Computed values

| Formula | Symmetry | Case | Functional | Remark | Result |
|---|---|---|---|---|---|
| trigonal MnZn$_{3}$S$_{4}$ | P3m1 | - | r2SCAN and HSE06 | - | maximum e$_{33}$ over all directions 0.17 C/m²; maximum longitudinal piezoelectric strain constant 2.3 pC/N; highest shear-mode piezoelectric charge coefficient 5.0 pC/N; abs(d$_{h}$) 0.6 pC/N; largest longitudinal open-circuit electric field per unit uniaxial stress 32.4 mV m/N; maximum piezoelectric coupling k² for the thickness mode 0.3 % |
| hexagonal Sc$_{3}$As$_{2}$Te | P6$_{3}$/mmc | - | r²SCAN | - | relative increase in electrical resistivity with temperature at room temperature 0.38 % per K; 77 K resistivity 2.4 μΩ-cm; 300 K resistivity of a 8 nm line along the most conductive of the three axes 29 μΩ-cm; 300 K current-weighted mean free path of conduction electrons 14 nm; τ$_{Drude}$ (300 K) 28 fs; electronic thermal conductivity from the Wiedemann–Franz law at room temperature 35 W m⁻¹ K⁻¹ |
| trigonal IrSF | P3m1 | p-type transport | r2SCAN + spin-orbit coupling | The undoped crystal's own electrons and holes change the coefficient by 10 μV/K or more up to 10¹⁸ per cm³ at 900 K, and the second set's often at heavier doping and lower temperature too. Those values hang on the gap, and on giving electrons and holes the same relaxation time. r2SCAN usually makes a gap too narrow. HSE06 gives these bands a gap of 1.90 eV | Seebeck coefficient S at room temperature and doping concentration 1e+18 cm⁻³ 540 uV/K; Seebeck coefficient S at room temperature and doping concentration 1e+19 cm⁻³ 343 uV/K; Seebeck coefficient S at room temperature and doping concentration 1e+20 cm⁻³ 154 uV/K; Seebeck coefficient S at room temperature and doping concentration 1e+21 cm⁻³ 49 uV/K |
| hexagonal WLa$_{3}$O$_{6}$Cl$_{3}$ | P6$_{3}$/m | - | r²SCAN | - | static dielectric constant 17.1 |
| trigonal IrMgKCl$_{6}$ | P$\bar{3}$1c | - | r2SCAN+rVV10 | - | u$_{rms}$,∥c(K, 298 K) 0.130 angstrom; square root of the mean-square displacement (MSD) of K along an axis normal to c at 298 K 0.165 angstrom; u$_{rms}$,∥c(Mg, 298 K) 0.163 angstrom; square root of the mean-square displacement (MSD) of Mg along an axis normal to c at 298 K 0.120 angstrom; u$_{rms}$,∥c(Ir, 298 K) 0.142 angstrom; square root of the mean-square displacement (MSD) of Ir along an axis normal to c at 298 K 0.105 angstrom |
| trigonal WAl$_{2}$O$_{6}$ | P$\bar{3}$1m | - | r²SCAN | - | wavenumber of the highest-lying longitudinal polar phonon 859 cm-1 |
| tetragonal Zr$_{2}$Si | I4/mcm | T = 600 K | r²SCAN | metallic, and in good metals electrons carry most of the heat; by r2SCAN, their part is 36 W/(m K) at 300 K; the lattice part leaves out scattering by electrons, so may be too high | a-axis phonon thermal conductivity κ$_{ph}$ 16 W m⁻¹ K⁻¹; b-axis lattice thermal conductivity 16 W m⁻¹ K⁻¹; lattice part of the thermal conductivity along c 17 W m⁻¹ K⁻¹ |
| tetragonal InMgAgF$_{6}$ | P4$_{2}$nm | - | r²SCAN | signs depend on the cell's orientation | electronic contribution to the Pockels coefficient r$_{51}$ 0.54 pm/V; electronic contribution to the Pockels coefficient r$_{33}$ -0.24 pm/V; electronic contribution to the Pockels coefficient r$_{13}$ 0.56 pm/V |
| orthorhombic CoNbSi | Pnma | - | r²SCAN | - | λ 0.11; relative contribution of the three lowest phonon branches to λ 9 %; superconducting critical temperature T$_{c}$ 0.00 K; superconducting Tc from anisotropic theory 0.00 K; γ (with electron-phonon mass enhancement) 2.0 mJ/(K² mol of formula units); N_↑(E$_{F}$) + N_↓(E$_{F}$) 0.25 per eV per atom |
| Mg2ZnMoO6 | R3 | - | r²SCAN | signs depend on the cell's orientation | piezoelectric strain coefficient d$_{11}$ -4.7 pC/N; piezoelectric strain coefficient d$_{14}$ 17.1 pC/N; piezoelectric strain coefficient d$_{15}$ -22.3 pC/N; piezoelectric strain coefficient d$_{22}$ -3.4 pC/N; piezoelectric strain coefficient d$_{31}$ -3.4 pC/N; piezoelectric strain coefficient d$_{33}$ -21.7 pC/N |
| monoclinic NbGaO$_{4}$ | C2/m | T = 600 K | r²SCAN | - | a-axis phonon thermal conductivity κ$_{ph}$ 3.9 W m⁻¹ K⁻¹; b-axis lattice thermal conductivity 5.8 W m⁻¹ K⁻¹; lattice part of the thermal conductivity along c 4.2 W m⁻¹ K⁻¹ |
| orthorhombic AgSCN | Pnnm | - | r²SCAN | - | vib. free energy (50 K) 72 meV/atom; vib. free energy (100 K) 66 meV/atom; vib. free energy (200 K) 45 meV/atom; vib. free energy (298 K) 15 meV/atom; vib. free energy (600 K) -113 meV/atom; vib. free energy (1000 K) -337 meV/atom |